First-principles data

Task: estimate the DFT-PBEsol result for MgCoGe (P4/nmm).
Answer: electronic DOS in a window of about ±0.2 eV centered on the Fermi energy 0.600 states/eV per atom, arithmetic mean of the Voigt and Reuss shear moduli 51.52 GPa, E_Hill 132.0 GPa, second-order elastic constant C11 177.1 GPa, second-order elastic constant C12 63.77 GPa and second-order elastic constant C13 64.78 GPa